{"compound": "PtTa(110) slab", "space_group": "P4/mmm", "system": "13.8 Å slab", "method": "DFT-r2SCAN", "specific surface energy [J m-2]": 2.77}